First-principles data

| compound | space group | case | method | remark | ¹⁴N isotropic hyperfine coupling constant [MHz] | axial part b of the ¹⁴N hyperfine interaction (A∥ = a_iso + 2b) [MHz] | CQ(¹⁴N) [MHz] | Voronoi spin population of the atom [electrons] |
|---|---|---|---|---|---|---|---|---|
| wurtzite AlN | P6_3mc | Al vacancy defect neighboring Zr replacing Al, charge +1, spin 3/2, about Cs symmetry, nucleus: N with 3 Al at 1.87 to 1.89 Å, with the most spin, mean of 2 alike | DD-PBE0 on HSE06 geometries | the ground state is unsure | 9.24 | 12.5 | 5.59 | 0.837 |
| hexagonal BN | - | Si replacing B neighboring Be replacing B, at the measured lattice, charge -1, spin 1/2, about C1 symmetry, nucleus: N with 1 B at 1.40 Å, 1 Be at 1.57 Å and 1 Si at 1.66 Å, 1.66 Å from the atom with the most spin | DD-PBE0 on HSE06 geometries | this charge is never the stable one | 12.1 | 5.39 | -2.01 | 0.095 |